Calculated properties

When Cr6CoCu (space group P-6m2) is calculated with WC, the net spin moment is 0.11 μB per atom.
When Sr3Fe2Al7 (space group R-3m) is calculated with DFT (PBE), the net spin moment is 0.00 μB per atom.
When Mn2Fe4CdPb (space group R-3m) (on the lattice of Mn2Fe4CdGe) is calculated with DFT (PBEsol), the net spin moment is 1.57 μB per atom.
We ran PW91 on Ni (space group Fm-3m) (remark: doubtful) and found that its net spin moment is 0.60 μB per atom. As measured, it has a saturation moment per atom of 0.606 μB (extrapolated to 0 K).
When Ru2Co3Ni3 (space group P-4m2) (on the lattice of Fe2Co3Ni3) is calculated with DFT (PBEsol), the net spin moment is 0.54 μB per atom.
When Co2SnWO7 (space group Cm) is calculated with PBE+U, the net spin moment is 0.55 μB per atom.
When Mn2AlP (space group P21) is calculated with DFT (PBEsol), the net spin moment is 0.50 μB per atom.
When chromium dibromide (space group P-1) is calculated with HSE06 hybrid DFT, the net spin moment is 0.00 μB per atom.
We ran DFT-LDA on Mn2Fe5PtB4 (space group Pm) (remark: doubtful) and found that its net spin moment is 0.59 μB per atom.
When ferberite (FeWO4) (space group P2/c) is calculated with r2SCAN meta-GGA, the net spin moment is 0.67 μB per atom.
We ran DFT (PBEsol) on Os2FeSn (space group Fm-3m) and found that its net spin moment is 0.97 μB per atom.
When rhombohedral iron trifluoride (+3% biaxial strain in the (0001) plane) is calculated with DFT-LDA (remark: doubtful: it relaxed to a cell whose proportions differ from the given one's by over 8%), the net spin moment is 0.00 μB per atom.